DFT results

compound & space group & case & method & remark & hole mass (harmonic mean over directions) [m_e] \\
\hline
hexagonal K$_3$Sb & - & external pressure of 1 GPa & GLLB-SC & doubtful & 2.039 \\
trigonal As2 Ga3 P1 & P3m1 & - & RPBE & - & 0.110 \\
tetragonal Ba2 O6 Pb1 Zr1 & P4/mmm & - & PW91 & doubtful & 1.488 \\
monoclinic ordered LiTa$_{0.5}$Nb$_{0.5}$O$_3$ & C2 & uniaxial strain ∥ [010]: -1% & DFT-PBEsol & doubtful & 1.473 \\
trigonal Al2 Hg1 O6 Si1 & P$\bar{3}$m1 & - & PBE+D3(BJ) & doubtful: the gap is so narrow that the bands may be inverted & 1.386 \\
monoclinic Ge1 O2 & C2/c & - & DFT-PBE & doubtful & 6.551 \\
monoclinic Be2 Mg1 O5 Zn2 & Cm & +3% equibiaxial strain in (001) & DFT-PBEsol & doubtful & 2.109 \\
monoclinic Ge2 Mg1 N4 Sn1 & Cm & - & DFT (LDA) & - & 0.785 \\
CuReO4 & Fd-3m & - & DFT-PBEsol & - & 3.373 \\
cubic Br6 K2 Se1 & Fm$\bar{3}$m & uniaxial strain ∥ [111]: +1% & DFT-PBE & doubtful & 1.167 \\
high quartz (SiO$_2$) & - & uniaxial strain ∥ [1$\bar{1}$00]: -3.6% & DFT-PBEsol & doubtful & 2.362 \\
monoclinic Al1 Ga1 Hf1 Mo1 O8 & Cm & -2.4% equibiaxial strain in (010) & DFT-PBEsol & doubtful & 7.647 \\